Simulation summary

We ran MACE-MPA-0 (machine-learned potential) on Ta2CrZn (P4/mmm) and found that its second-order elastic constant C44 is 69.63 GPa, its isotropic Poisson ratio (VRH) is 0.352, its longitudinal wave velocity of the polycrystalline aggregate is 3.882 km/s, its transverse elastic wave velocity in the polycrystal is 1.855 km/s and its Debye temperature from elastic constants is 250.3 K.
We ran PBEsol on ZrTiPt2Si2 (R3m) and found that its volume is 17.6 Å³ per atom.
We ran r2SCAN+D3(BJ) on C₂H₂N₂S (Pnma) (at p = 8 GPa) and found that its lowest optical phonon frequency at Γ (imaginary shown as negative) is 26.23 cm^-1.
When TaPd2Au (I4/mmm) (on the lattice of TaPd2Cu) is calculated with PBEsol, the average distance from each atom to its closest neighbor is 2.719 Å and the ⟨d⟩ from the Au site to its 12 NNs is 2.724 Å.
When Sc3O (P6322) (+1% biaxial strain in the (0001) plane) is calculated with HSE06, the electronic density of states near the Fermi level (within about 0.2 eV) is 0.610 states/eV per atom.
We ran r2SCAN on CuAg₆Bi₂ (P-62m) and found that its volume is 20.3 Å³ per atom.
When RbNa₂VO₄ (I-42m) is calculated with SCAN+rVV10, the electron band mass is 2.27 m_0.
When BeZnTe₂ (P-4m2) ((001)-plane biaxial strain: -0.75%) is calculated with PBEsol, the low-frequency dielectric constant is 10.0.
When MgInB4 (P6/mmm) is calculated with RPA@r2SCAN, the formation energy is 0.16 eV/atom.
We ran RS-DDH on NaBaP (F-43m) and found that its theoretical minimum direct band gap is 2.537 eV and its optical transition energy (median) is 4.660 eV.
When MgSnSSe (P2/m) (at p = 9 GPa) is calculated with PBEsol, the electronic density of states near the Fermi level (within about 0.2 eV) is 0.081 states/eV per atom.
We ran MACE-MPA-0 (machine-learned potential) on Na₂Li₂HfS₂O₂ (C2/m) and found that its incompressibility is 47 GPa.